Computed values

PBE gives monoclinic KMnS₂ (001) in C2/c, No. 15 (film thickness 9.7 Å) a net magnetic moment of 0.6 μB/atom.

WC predicts that tetragonal FeCo₂Ni (100) in I4̄m2, No. 119 (film thickness 3.5 Å) has a net magnetic moment of 1.8 μB/atom.

PBE gives orthorhombic RhCo₂ in Immm, No. 71 a net magnetic moment of 1.4 μB/atom.

PBE predicts that hexagonal NiPt (112̄0) in P6̄m2, No. 187 (film thickness 5.4 Å) has a net magnetic moment of 0.6 μB/atom.

PBEsol predicts that α-Fe (110) (film thickness 13.8 Å) has a net magnetic moment of 2.2 μB/atom.

LDA gives the (111) surface of Ni in Fm-3m (13.8 Å film) a net magnetic moment of 0.6 μB/atom.

r2SCAN gives the (001) surface of RuCo5 in P2/m (18.6 Å film) a net magnetic moment of 1.7 μB/atom.

PBE predicts that perovskite YTiO₃ (100) (film thickness 11.4 Å) has a net magnetic moment of 0.2 μB/atom.

PBE gives MnP-type CrP (001) in Pnma, No. 62 (film thickness 8.9 Å) (remark: doubtful) a net magnetic moment of 0.4 μB/atom.

PBE gives a (001)-oriented slab of Ru₂Al₃ (approx. thickness 14 Å, Co instead of the outermost Al) a net magnetic moment of 0.5 μB/atom.

rev-vdW-DF2 gives a 2D slab of rhombohedral SnMgTiTe₄ in R3m, No. 160 (2 ML) a net magnetic moment of 0.1 μB/atom.

BLYP gives C1b MnPtSb (110) (film thickness 8.8 Å) a net magnetic moment of 1.3 μB/atom.